Compound; Symmetry; Case; Theory; Remark; Surface formation energy [J/m^2]
Fe5B2(310) slab; C2/c, monoclinic; -; r²SCAN+rVV10; -; 2.90
ThTiO4(001) slab; I41/a, tetragonal; -; r2SCAN; -; 1.06
L12 Mn3Ir(111) slab; Pm-3m, cubic; -; r2SCAN; -; 1.93
CrRh3(100) slab; Pm-3m, cubic; -; r2SCAN; -; 2.56
La2In3Sn3(113) slab; P4mm, tetragonal; -; r2SCAN; -; 0.68
Mn8Rh(210) slab; I4/mmm, tetragonal; -; r2SCAN; -; 1.75
NbTe3(010) slab; Cmcm, orthorhombic; -; r²SCAN+rVV10; -; 0.25
BaSrCeZrO6; P-1; (110) surface; r2SCAN; -; 1.00
Y6Pt2C; C2/m; (001) surface; r2SCAN; perhaps lowered by a distortion; 0.97
ordered Ga0.5Al0.5N(010) slab; Pna21, orthorhombic; -; r2SCAN; -; 2.24
Ti4TaOs(10-1) slab; C2/m, monoclinic; -; r2SCAN; -; 2.20
Ta2Ni9Cu(100) slab; P4/mmm, tetragonal; -; r2SCAN; -; 2.64
AgCuHgSnTe4(112) slab; I-4, tetragonal; -; r2SCAN; -; 0.32
osarsite (OsAsS); P21/c, monoclinic; (11-1) slab; r²SCAN+rVV10; -; 1.83
Sc5Ga3(111) slab; C2/m, monoclinic; -; r2SCAN; -; 1.45
Mn5Fe(151) slab; Cmmm, orthorhombic; -; r2SCAN; -; 2.00
CuCdAuSiTe4(001) slab; I-4, tetragonal; -; r²SCAN+rVV10; -; 0.47
orthorhombic TiNiSi(013) slab; Pnma, orthorhombic; spin-unpolarized; r2SCAN; -; 2.47
Tl2Te3; C2/c; (10-1) surface; r²SCAN+rVV10; -; 0.30
LiSr3Ti5Ta3O21(110) slab; Cmc21, orthorhombic; -; r2SCAN; -; 1.21
Y2Ti2Co15(01-11) slab; R-3m, rhombohedral; -; r2SCAN; -; 2.23
Ba3AlAs3; Cmce; (001) surface; r²SCAN+rVV10; -; 0.46
BeSnAsP(31-1) slab; Cc, monoclinic; -; r²SCAN+rVV10; -; 1.08
Ga2GeS; I-42d; (110) surface; r2SCAN; -; 0.65